Calculated properties

* CeRhGa (#62): r²SCAN per-atom electron population of the occupied Ce(5d) states 2.3, barycentre of the filled part of the Ce 5d band referenced to the Fermi energy -2.38 eV, per-atom electron population of the occupied Ce(4f) states 1.1, barycentre of the filled part of the Ce 4f band referenced to the Fermi energy -0.41 eV, per-atom electron population of the occupied Rh(4d) states 8.3, barycentre of the filled part of the Rh 4d band referenced to the Fermi energy -2.62 eV
* Ba2IrPt3Sb4 (#115): r²SCAN per-atom electron population of the occupied Sb(5s) states 1.7, barycentre of the filled part of the Sb 5s band referenced to the Fermi energy -9.95 eV, per-atom electron population of the occupied Sb(5p) states 3.6, barycentre of the filled part of the Sb 5p band referenced to the Fermi energy -3.85 eV
* YSc2Cu4Ge4 (#71): r²SCAN per-atom electron population of the occupied Y(4d) states 2.3, barycentre of the filled part of the Y 4d band referenced to the Fermi energy -2.75 eV, per-atom electron population of the occupied Sc(3d) states 1.9, barycentre of the filled part of the Sc 3d band referenced to the Fermi energy -2.24 eV, per-atom electron population of the occupied Cu(3d) states 9.7, barycentre of the filled part of the Cu 3d band referenced to the Fermi energy -3.52 eV
* Nb3Co4Ga2 (P-3m1): r²SCAN per-atom electron population of the occupied Nb(4d) states 4.4, barycentre of the filled part of the Nb 4d band referenced to the Fermi energy -2.82 eV, per-atom electron population of the occupied Co(3d) states 7.8, barycentre of the filled part of the Co 3d band referenced to the Fermi energy -2.39 eV, per-atom electron population of the occupied Ga(4s) states 1.1, barycentre of the filled part of the Ga 4s band referenced to the Fermi energy -7.76 eV
* LiP7 (#142): r²SCAN per-atom electron population of the occupied P(3p) states 3.4, band center ε_3p − E_VBM of occupied P states -3.73 eV
* Tl2SrCuCl5 (#36): r²SCAN+rVV10 per-atom electron population of the occupied Tl(6s) states 1.9, band center ε_6s − E_VBM of occupied Tl states -4.38 eV, per-atom electron population of the occupied Tl(6p) states 0.8, per-atom electron population of the occupied Cu(3d) states 9.9, band center ε_3d − E_VBM of occupied Cu states -0.62 eV, per-atom electron population of the occupied Cl(3p) states 5.6
* ordered Ta0.6Nb0.4 (#139): r²SCAN per-atom electron population of the occupied Ta(5d) states 4.0, barycentre of the filled part of the Ta 5d band referenced to the Fermi energy -1.67 eV, per-atom electron population of the occupied Nb(4d) states 4.3, barycentre of the filled part of the Nb 4d band referenced to the Fermi energy -1.69 eV
* Pt3ZnB (C2/m): r²SCAN per-atom electron population of the occupied Pt(5d) states 9.0, barycentre of the filled part of the Pt 5d band referenced to the Fermi energy -3.64 eV, per-atom electron population of the occupied Zn(3d) states 10, barycentre of the filled part of the Zn 3d band referenced to the Fermi energy -7.23 eV, per-atom electron population of the occupied B(2p) states 2.5, barycentre of the filled part of the B 2p band referenced to the Fermi energy -5.41 eV
* KBiHgBr6 (#149): r²SCAN+rVV10 per-atom electron population of the occupied K(3p) states 6.0, band center ε_3p − E_VBM of occupied K states -11.94 eV, per-atom electron population of the occupied Bi(6s) states 2.0, band center ε_6s − E_VBM of occupied Bi states -9.14 eV, per-atom electron population of the occupied Bi(6p) states 2.0, per-atom electron population of the occupied Hg(5d) states 10
* Zr5Pb3As (#193): r²SCAN per-atom electron population of the occupied As(4s) states 1.5, barycentre of the filled part of the As 4s band referenced to the Fermi energy -11.92 eV, per-atom electron population of the occupied As(4p) states 3.6, barycentre of the filled part of the As 4p band referenced to the Fermi energy -4.03 eV
* Tl3LaSb2Se6 (#12): r²SCAN+rVV10 per-atom electron population of the occupied Sb(5s) states 1.9, band center ε_5s − E_VBM of occupied Sb states -8.12 eV, per-atom electron population of the occupied Sb(5p) states 2.4, per-atom electron population of the occupied Se(4p) states 4.5, band center ε_4p − E_VBM of occupied Se states -2.32 eV
* alpha-PbO2-type germanium dioxide (#60): r²SCAN per-atom electron population of the occupied Ge(4s) states 0.6, band center ε_4s − E_VBM of occupied Ge states -8.14 eV, per-atom electron population of the occupied Ge(4p) states 1.0, band center ε_4p − E_VBM of occupied Ge states -4.91 eV, per-atom electron population of the occupied O(2p) states 5.0, band center ε_2p − E_VBM of occupied O states -2.99 eV